Simulation summary

Calculations on a Zn atom (bonded to 4 O; 3.89 Å from the defect) at interstitial H (charge -1; as H on metal; nearest metals Zn at 1.6 Å, Zn at 1.7 Å, In at 3.2 Å, In at 3.4 Å and Zn at 3.4 Å) in low-density amorphous InGaZnO4 (5.53 g/cm³) with DFT (r2SCAN) (remark: such values missed their lab check; a learned potential made the glass; usually not the lowest form at this charge) yield a ⁶⁷Zn quadrupole coupling constant (C_Q) of -27.0 MHz and a quadrupolar asymmetry parameter η_Q of 0.79.
With DFT (r2SCAN), we obtain for a Zn atom (bonded to 4 O; 2.50 Å from the defect) at interstitial H (charge +1; as a hydroxyl; nearest metals Ga at 2.3 Å, Zn at 2.5 Å, Zn at 2.9 Å, In at 3.0 Å and In at 3.1 Å) in amorphous In-Ga-Zn oxide (In:Ga:Zn = 2:2:1) (remark: such values missed their lab check; a learned potential made the glass; the sign means little, as η is near 1) a ⁶⁷Zn quadrupole coupling constant (C_Q) of 12.7 MHz and a quadrupolar asymmetry parameter η_Q of 0.91.
With LAK on r2SCAN geometries, we obtain for a Zn atom (with a share of the trapped electrons; neighbours O at 1.87, 2.00 and 2.49 Å; nearest metal Zn at 2.48 Å; 1.58 Å from the defect) at an O vacancy holding one H (charge -1; as H on metal; the missing O was bonded to 1 In, 1 Ga and 2 Zn; nearest metals Zn at 1.6 Å, In at 1.6 Å, Zn at 2.1 Å, Zn at 2.4 Å and Ga at 2.9 Å) in amorphous indium gallium zinc oxide with an atomic ratio of In:Ga:Zn = 1:1:4 (remark: such values missed their lab check; a learned potential made the glass; it may ionize in a larger cell; metals trap two of the electrons, and in HSE06 such forms are almost never as stable as charge +1) a ⁶⁷Zn quadrupole coupling constant (C_Q) of 40.4 MHz and a quadrupolar asymmetry parameter η_Q of 0.50.
With DFT (r2SCAN), we obtain for a Zn atom (bonded to 4 O at 1.92 to 1.99 Å) in a-InZnO (In:Zn = 1:3) (quenched, defect-free, sample ID 1) (remark: such values missed their lab check; a learned potential made the glass) a ⁶⁷Zn quadrupole coupling constant (C_Q) of 19.4 MHz and a quadrupolar asymmetry parameter η_Q of 0.21.
With r2SCAN with semicore states, we obtain for a Zn atom (bonded to 4 O at 1.89 to 2.01 Å) in amorphous In-Ga-Zn oxide (In:Ga:Zn = 2:1:2) (defect-free, quenched sample 1) (remark: such values missed their lab check; a learned potential made the glass) a ⁶⁷Zn quadrupole coupling constant (C_Q) of 27.9 MHz.
With HSE06 on r2SCAN geometries, we obtain for a Zn atom (neighbours O at 1.98, 2.00 and 2.01 Å; H at 1.64 Å; nearest metal Zn at 2.96 Å; 1.64 Å from the defect) at interstitial H (charge -1; as H on metal; nearest metals Zn at 1.6 Å, In at 2.0 Å, In at 2.4 Å, Zn at 2.8 Å and Ga at 3.7 Å) in amorphous indium gallium zinc oxide with an atomic ratio of In:Ga:Zn = 2:1:1 (remark: such values missed their lab check; a learned potential made the glass; usually not the lowest form at this charge; includes a lasting rearrangement of the glass) a ⁶⁷Zn quadrupole coupling constant (C_Q) of 13.1 MHz and a quadrupolar asymmetry parameter η_Q of 0.29.
With LAK on r2SCAN geometries, we obtain for a Zn atom (bonded to 5 O; 2.63 Å from the defect) at interstitial H (charge +1; as a hydroxyl; nearest metals Zn at 2.6 Å, Zn at 2.6 Å, In at 2.6 Å, Zn at 2.8 Å and Zn at 2.8 Å) in amorphous indium gallium zinc oxide with an atomic ratio of In:Ga:Zn = 5:1:6 (remark: such values missed their lab check; a learned potential made the glass; includes a lasting rearrangement of the glass) a ⁶⁷Zn quadrupole coupling constant (C_Q) of 20.0 MHz.
With LAK on r2SCAN geometries, we obtain for a Zn atom (bonded to 4 O; 3.96 Å from the defect) at an O vacancy holding two H (charge +2; as one H on metal and a hydroxyl; the missing O was bonded to 2 In and 2 Zn; nearest metals Zn at 2.0 Å, In at 2.1 Å, In at 2.6 Å, Zn at 3.0 Å and Zn at 3.0 Å) in a-InZnO (In:Zn = 1:2) (remark: such values missed their lab check; a learned potential made the glass) a ⁶⁷Zn quadrupole coupling constant (C_Q) of 20.7 MHz.